Simulation summary

Ti3Bi (Pm-3n) | r2SCAN meta-GGA | net magnetic moment 0.7 μB per atom
LaCu3Rh4O12 (Im-3) | r2SCAN meta-GGA | net magnetic moment 0.0 μB per atom
cubic La4 Mn3 O12 (Im-3m, cubic) | r2SCAN meta-GGA | net magnetic moment 0.0 μB per atom
hexagonal P1 Sn3 Zr5 (P6<sub>3</sub>/mcm, hexagonal) | r2SCAN meta-GGA | net magnetic moment 0.0 μB per atom
monoclinic K<sub>2</sub>SnCl<sub>6</sub> | r²SCAN+rVV10 | net magnetic moment 0.0 μB per atom
hexagonal Cu4 Ni1 Y1 (P-6m2, hexagonal) | r2SCAN meta-GGA | net magnetic moment 0.0 μB per atom
Heusler Fe<sub>2</sub>TiSi | DFT (PBE) | net magnetic moment 0.0 μB per atom
monoclinic Li2 Ni1 O4 Sn1 (P2/m, monoclinic) | r²SCAN+U | net magnetic moment 0.0 μB per atom
hexagonal H1 S1 U1 (P6<sub>3</sub>/mmc, hexagonal) | DFT (PBE) | net magnetic moment 0.0 μB per atom
cubic La2 Mn1 O6 Pb1 (Fm-3m, cubic) | r²SCAN+U | net magnetic moment 0.0 μB per atom
cubic F6 Ga1 Ta1 (Fm-3m, cubic) | r²SCAN0 | net magnetic moment 0.0 μB per atom
monoclinic Fe1 Mn1 Ni1 Pt2 (Cm, monoclinic) | r2SCAN meta-GGA | net magnetic moment 1.7 μB per atom
monoclinic Li2 Ni1 O3 (C2/m, monoclinic) | r2SCAN meta-GGA | net magnetic moment 0.0 μB per atom
monoclinic Cl6 Cu1 K2 Pt1 (P2<sub>1</sub>, monoclinic) | r²SCAN+rVV10 (remark: the magnetic order is undecided) | net magnetic moment 0.1 μB per atom
rhombohedral Cl5 O1 P1 (R3m, rhombohedral) | r²SCAN+D4 | net magnetic moment 0.0 μB per atom
triclinic C<sub>2</sub>H<sub>5</sub>S<sub>2</sub>Cl<sub>9</sub> (P1, triclinic) | r²SCAN+D3 | net magnetic moment 0.0 μB per atom
MnRh2Si2 (Pnma) | r2SCAN meta-GGA | net magnetic moment 0.0 μB per atom
RbAgHfF6 (Cc) | r2SCAN meta-GGA | net magnetic moment 0.0 μB per atom
WS4 (Cm) | r²SCAN+rVV10 | net magnetic moment 0.0 μB per atom
tetragonal Mn1 Rb2 Se4 (I-42d, tetragonal) | r2SCAN meta-GGA | net magnetic moment 0.0 μB per atom
monoclinic Cr2 Cu1 S4 (Cm, monoclinic) | DFT (PBE) | net magnetic moment 0.7 μB per atom [observed: Cr2 Cu1 S4 (spinel, Fd-3m): saturation moment per atom 0.654 μB (4 K)]
monoclinic F11 Na2 Sb3 (C2/m, monoclinic) | r²SCAN+rVV10 | net magnetic moment 0.0 μB per atom
orthorhombic F1 S1 Tl3 (Pnma, orthorhombic) | r²SCAN+rVV10 | net magnetic moment 0.0 μB per atom
Cs2MgVF6 (Fm-3m) | r²SCAN+U (remark: the magnetic order is undecided) | net magnetic moment 0.3 μB per atom